Calculated properties

Task: estimate the PET-OMat-S (machine-learned potential) result for TiTaRuCu (P4mm).
Answer: VRH shear modulus G 70.59 GPa, polycrystalline Young's modulus (Hill) 188.3 GPa, elastic stiffness c11 288.6 GPa, elastic stiffness c12 135.3 GPa, elastic stiffness c13 154.0 GPa and elastic stiffness c33 238.1 GPa